Computed values

an O vacancy with added H near the interface of amorphous SiO2 on β-Ga2O3(-201), 1.0 Å into the β-Ga2O3 from interface 1; r2SCAN (remark: one site in one model; shallow levels aren't counted; the passivant doesn't stay bonded at the defect; its depth differs with its charge); thermodynamically stable charge state with Fermi level at the valence band edge of β-Ga2O3 3 e; thermodynamically stable charge state with Fermi level at the conduction band edge of β-Ga2O3 1 e
hydroxylated hexagonal La2O3(0001) surface at a coverage of 10.0 OH nm⁻², surface O atom (bonded to 2 La, and to C of the adsorbate; accepting an H bond from O; level with the adsorbate-free surface's top heavy atom) beside intact adsorbed hexafluoroacetylacetone (enol), at a coverage of 0.83/nm²; r²SCAN on r²SCAN+rVV10 geometries (remark: one of several forms of this termination; the surface is metastable, as it has a lower form; a bond of the surface opens); Bader atomic charge q(O) in the electronic ground state -1.28 e
amorphous mixed oxide of indium, gallium and zinc in the atomic proportions 2:1:3, mean spectrum of 8 random O atoms, defect-free, melt-quenched sample 1, broadened by 1 eV, energy scale aligned to the experimental peak of ZnO; LAK with a full core hole on r²SCAN geometries (remark: such values missed their lab check; a learned potential made the glass); oxygen K-edge XAS onset (0.25 Mb cross-section threshold) 531.98 eV; O K-edge XAS intensity-weighted average energy (IWAE, 528–548 eV) 538.45 eV; energy of the 1st of 2 peaks in the oxygen K-edge X-ray absorption spectrum 534.2 eV; absorption peak position E_peak at the O K edge (peak 2 of 2) 538.8 eV
Ga-Zn-O in the amorphous phase (Ga:Zn at. ratio 1:1), Zn atom (bonded to 4 O at 1.85 to 2.41 Å), non-defective cell, melt-quench realization 8; r2SCAN (remark: such values missed their lab check; a learned potential made the glass); ⁶⁷Zn C_Q 41.2 MHz; asymmetry parameter of the nuclear quadrupole interaction 0.72
gaseous CoCp(CO)(OH2), name: aqua(carbonyl)(cyclopentadienyl)cobalt; binary-encounter-Bethe (BEB) theory on G0W0 levels//ωB97X-D3(BJ) (remark: not checked against measurements; a ground state's spin is unsure); total electron-impact ionization cross section Q_ion(50 eV) 20.3 Å²; total electron-impact ionization cross section Q_ion(70 eV) 22.0 Å²; total electron-impact ionization cross section Q_ion(100 eV) 22.1 Å²; total electron-impact ionization cross section Q_ion(200 eV) 18.7 Å²; total electron-impact ionization cross section Q_ion(500 eV) 11.7 Å²; total electron-impact ionization cross section Q_ion(1000 eV) 7.28 Å²
amorphous InGaZnO4 cooled from the melt at 3 K/ps, O atom (neighbours Ga at 1.87 Å (which has 4 O), Zn at 1.97 Å (4 O), Zn at 2.00 Å (4 O), In at 2.20 Å (6 O)), defect-free, melt-quenched sample 7, broadened by 1 eV, energy scale aligned to the experimental peak of ZnO; r²SCAN with a full core hole (remark: not checked against measurements; a learned potential made the glass); cross section at the 1st of 3 maxima in the O K-edge NEXAFS spectrum 1.10 Mb; O K-edge XAS peak cross-section (peak 2 of 3) 1.08 Mb; O K-edge absorption cross section at the 3rd of 3 peaks 0.32 Mb
corundum (Al2O3), Zn replacing Al complexed with an Al vacancy, charge -1, spin 3/2, about C1 symmetry, nucleus: Al with 6 O at 1.82 to 2.00 Å, 3.71 Å from the atom with the most spin, mean of 2 alike; DD-PBE0 on HSE06 geometries (remark: the ground state is unsure; the isotropic part lacks core polarization); isotropic component of the aluminum-27 hyperfine interaction -8.38 MHz; ²⁷Al anisotropic hyperfine constant b (A∥ = a + 2b) 0.50 MHz
[Ge(C2O4)2(OH)2]²⁻(aq), octahedral, singlet, ligand bound by 4 carboxyl O; ligand, in any protonation state: oxalate; ωB97M-V/SMD//B3LYP-D4 with no outer waters; highest occupied orbital eigenvalue εH -10.137 eV; LUMO energy (may be a diffuse state) 0.845 eV; solvation energy from a continuum solvent model -713.5 kJ mol⁻¹; μ about the COM 7.08 D